Computed values

Pb3CdNb2O9 [No. 8]; r²SCAN; enthalpy of formation -2.1 eV atom⁻¹
xenotime-type ScPO4; HSE06+D3; enthalpy of formation -3.1 eV atom⁻¹
melilite-type Ba2MnSi2O7; r2SCAN+U; enthalpy of formation -3.1 eV atom⁻¹
CuTh4Se3 [No. 139]; r2SCAN+rVV10; enthalpy of formation -1.4 eV atom⁻¹